## rhombohedral In2NAs in R3m, Cd_{In} center (3-fold site), 7.14% Cd-doped, at a (0001) biaxial strain of -2% (ordered structure's axes)
DFT-PBE results
a-axis lattice constant: 3.847 angstrom
cell length c: 20.33 angstrom
mean distance between the dopant and its 3 nearest neighbours: 2.396 angstrom
volume change per atom: 0.306 %

## orthorhombic SrCu2O3 in Cmmm
DFT-PBEsol results
DOS within ~0.2 eV of EF: 0.305 states/eV per atom